Calculated properties

Crystal & System & Theory & Remark & Result \\
\hline
unsupported (011) nanosheet comprising 5 cationic layers of m-Hf0.5Zr0.5O2 (P21/c) & layered order with Hf and Zr each on every other plane, no surface passivation & r2SCAN+rVV10 & not checked against measurements; the k-mesh can miss a band edge & ionization potential (IP) at the face with the higher vacuum level 6.46 eV; ionization energy of the surface with the lower vacuum level 6.07 eV; electron affinity χ on the side with the higher vacuum level 2.48 eV; E_EA on the low-vacuum-level side of the slab 2.09 eV; calculated band-gap energy (counting any surface states) 3.98 eV \\
Mo(110)-(2×1)-O (θ = 1/2, 3-fold hollow sites) & surface O atom (bonded to 3 Mo, and to Sn of the adsorbate; 0.1 Å above the adsorbate-free surface's top heavy atom; one of 2 alike) beside intact adsorbed Sn(NMe2)4, surface coverage 0.89 nm⁻² & r2SCAN on r2SCAN+rVV10 geometries & - & atoms-in-molecules (AIM) charge on O in the ground state -1.19 e; Bader charge of O with the core hole (hole charge included) -0.80 e \\
(101) surface of low cristobalite (SiO2) carrying 2.4 Me3SiO and 2.4 OH groups per nm² & band of the umbrella of CH3 bonded to Si (12 modes per cell), supercell cross-section 1.6 nm² & r2SCAN+rVV10 & such values missed their lab check in r2SCAN+rVV10; one of several forms of this termination & min. harmonic freq. in the band 1257 cm⁻¹; harmonic frequency ω of the band's highest-frequency mode 1280 cm⁻¹; harmonic frequency (E ⊥ surface) 1271 cm⁻¹; ω_harm (E ∥ surface) 1263 cm⁻¹ \\
aqueous equilibrium [WO3(OH)]⁻ + HF + H2O ⇌ [WO2F(OH)2(H2O)]⁻ & - & r2SCAN-D4/SMD//B3LYP-D4 with 12 explicit outer waters & not checked against measurements, and ωB97M-V/SMD's mean absolute error on binding constants is 1.8 log units & decimal logarithm of the equilibrium constant K at 25 °C 5.8 \\